First-principles data

LaScCu2O2Te2 in #99 / TASK / electron effective mass 0.98 m_0
Hg3Zn3Se3STe2 in #8 / r²SCAN / electron effective mass 0.05 m_0
ScCuOSe in #129 / r²SCAN / electron effective mass 1.35 m_0
BaSnWO6 in P312 / LDA / electron effective mass 0.64 m_0
Al2Ga2SnAs2Se in #5 / TM / electron effective mass 0.11 m_0
ScBN2 in #160 / LAK (remark: doubtful) / electron effective mass 1.51 m_0
cesium vanadium manganese fluoride (Cs2VMnF6) in #225 / GGA-PBEsol (remark: doubtful: two programs disagree under PBEsol) / electron effective mass 6.30 m_0
potassium beryllium antimonide (KBeSb) in #194 / GGA-PBEsol / electron effective mass 0.46 m_0
RaB2H6 in R3m / GGA-PBEsol / electron effective mass 0.92 m_0
YCuS2 in P2/m / r²SCAN / electron effective mass 0.46 m_0
KBiHf2O6 in P4mm / r²SCAN / electron effective mass 1.37 m_0
Ba2GeSe4 in #40 / TASK / electron effective mass 0.57 m_0
CaB2ZrS3O3 in #1 / r²SCAN / electron effective mass 1.71 m_0
gold aluminum sulfide (AuAlS2) in #166 / r2SCAN+D4 / electron effective mass 0.32 m_0
NaIrS2 in R-3m / TASK / electron effective mass 0.49 m_0
BaSrLa4Ca2O10 in I422 / r2SCAN+D3(BJ)-ATM / electron effective mass 0.78 m_0
indium scandium nitride (In2Sc3N5) in #12 / r²SCAN / electron effective mass 0.53 m_0
AgMgAsS4 in #82 / r²SCAN (remark: doubtful) / electron effective mass 0.67 m_0
NaAgPbSnCl6 in #146 / r²SCAN / electron effective mass 1.12 m_0
aluminum tin sulfide (Al2SnS) in #122 / r²SCAN / electron effective mass 0.33 m_0
potassium sodium zinc phosphide (KNaZn2P2) in #164 / GGA-PBEsol / electron effective mass 0.14 m_0
Lu4Te5S in #6 / vdW-DF2 (remark: doubtful) / electron effective mass 0.56 m_0
SrSnSb2O8 in #12 / WC / electron effective mass 0.35 m_0
rubidium sodium gold oxide (Rb2NaAuO) in #123 / GGA-PBEsol / electron effective mass 0.33 m_0
cesium lithium sulfide (CsLiS) in #129 / GGA-PBEsol (remark: doubtful) / electron effective mass 0.62 m_0
ScGa5N6 in P-4m2 / r²SCAN / electron effective mass 0.21 m_0
Rb2LaBiSe4 in P2/m / r2SCAN+D3(BJ)-ATM (remark: doubtful) / electron effective mass 0.35 m_0
magnesium titanium nitride (MgTiN2) in #59 / GGA-PBEsol (remark: doubtful) / electron effective mass 0.33 m_0
LuScSe2BrCl in #25 / r2SCAN+D3(BJ) (remark: doubtful) / electron effective mass 1.46 m_0
Rb2SF4Br2 in #139 / LDA (remark: doubtful) / electron effective mass 0.25 m_0
ZnCd3As4P4 in #1 / r²SCAN / electron effective mass 0.26 m_0
AgAuN4Te2 in P-1 / r2SCAN+D3(BJ) / electron effective mass 0.76 m_0